Computed values

Task: estimate the PBEsol + non-self-consistent spin-orbit coupling on rescaled r2SCAN geometries result for a free-standing 0.55 nm thick (001) film of ZrSi2 in Cmcm (3 atomic layers, 300 K, current along [1-10]) (remark: not checked against measurements).
Answer: ballistic conductance per width G/W at -0.2 eV relative to the Fermi level 3.63 G₀/nm, ballistic conductance per width G/W at -0.1 eV relative to the Fermi level 3.65 G₀/nm, ballistic conductance per width G/W at +0.1 eV relative to the Fermi level 3.46 G₀/nm and ballistic conductance per width G/W at +0.2 eV relative to the Fermi level 2.81 G₀/nm

Task: estimate the r²SCAN result for bismuth diffusion by exchange with a vacancy in Ag in Fm-3m, cubic (replacing silver, with a silver-site vacancy as its partner) (remark: this method missed its lab check on differences between solutes).
Answer: Q with thermal equilibrium vacancies 1.23 eV and extrinsic diffusion activation energy (fixed vacancy concentration) 0.39 eV

Task: estimate the RPBE result for an isolated Ta adatom on Pt(111) under 1.5% biaxial compressive strain (remark: the same calculation in r2SCAN+rVV10 missed its lab check on metal adatoms).
Answer: Eb of the adatom relative to the free atom (negative = bound) -7.236 eV

Q: What does HSE give for Si on Ga's site with added H near the interface of Al2O3 on cation-terminated In0.5Ga0.5As(001) (3.7 Å deep in In0.5Ga0.5As, from interface 1 at its cation-terminated top (001) face bordering Al2O3) (remark: one site in one model; the passivant doesn't stay bonded at the defect; includes a wider rearrangement of the stack; not checked against measurements)?
A: The binding energy of H in the p-type limit (EF at the In0.5Ga0.5As VBM, free-atom reference, positive if bound) is 1.90 eV and the energy released on binding a free H atom with the Fermi level in the middle of the In0.5Ga0.5As band gap is 1.64 eV.